- monoclinic Al5Cu7Zr (Cm), Zr_Al (q = 0) defect (next to 5 Al, 8 Cu and 1 Zr), cell size N_atoms = 26: HSE03 DOS within ~0.4 eV of E_F 0.281 states/eV per atom